First-principles data

monoclinic AgAl6MgZn4 (C2/m, #12) | HSE | volume 16.6 Å³ per atom
orthorhombic AlZr3 (Pmmn, #59) | r²SCAN | formation energy -0.28 eV per atom